First-principles data

Calculations on a Ga atom (with a share of the trapped electrons; neighbours O at 1.86, 1.89 and 1.91 Å; nearest metal Ga at 2.71 Å; 1.53 Å from the defect) at an O vacancy (charge 0; the missing O was bonded to 1 In, 2 Ga and 1 Zn; nearest metals Ga at 1.5 Å, Ga at 1.7 Å, Zn at 2.2 Å, In at 2.4 Å and Ga at 3.5 Å) in glassy InGaZnO₄ with DFT (r2SCAN) (remark: a learned potential made the glass) yield an excess s-electron population in the atomic sphere over that of the same atom in the absence of the defect of 0.07.